We ran PBEsol on ordered SnSi₀.₅Ge₂.₅C (Cm, no. 8) and found that its volume is 19.5 Å³ per atom.
When C₂Cl₄N₃P (Cmcm, no. 63) (-2% uniaxial strain parallel to [001]) is calculated with rVV10, the volume is 18.7 Å³ per atom.
When ordered Mg₀.₅Zn₀.₅Se (P3m1, no. 156) (+3% uniaxial strain parallel to [0001]) is calculated with PBEsol, the volume is 24.6 Å³ per atom.
When PbMg2S3 (P3m1) is calculated with HSE06, the volume is 26.3 Å³ per atom.
When ZrAgZn₆ (P4/mmm, no. 123) is calculated with PBEsol, the volume is 15.3 Å³ per atom.
We ran PBEsol on AgSnTlS₃ (Cmcm, no. 63) ((001) plane strained biaxially by +0.8%) and found that its volume is 22.8 Å³ per atom.
We ran r2SCAN on ordered In₁.₂₅Ga₀.₂₅Al₀.₅NP (Pm, no. 6) and found that its volume is 18.4 Å³ per atom.
We ran PBEsol on CoRu2 (Cmcm) and found that its volume is 12.3 Å³ per atom.
When In₂Ga₅P₇ (R3m, no. 160) (+4.5% uniaxial strain parallel to [0001]) is calculated with PET-OMAD-S (machine-learned potential), the volume is 22.2 Å³ per atom.
When Ca₃GeO₅ (I4/mcm, no. 140) is calculated with r2SCAN, the volume is 12.8 Å³ per atom.
We ran r²SCAN+D3(BJ) on TlGaSSe (P63mc) (+1.2% uniaxial strain along [11-20]) and found that its volume is 25.8 Å³ per atom.
We ran HSE06 on La₃Ag₂NiSn₃ (P6̄2m, no. 189) and found that its volume is 24.8 Å³ per atom.